Computed values

- MoN₂ (molybdenum dinitride) (P-6m2), Te_N: the study of a defect (r2SCAN, against HSE06's band edges) defect formation energy E_f (E_F at midgap, most favorable chemical potentials) 8.91 eV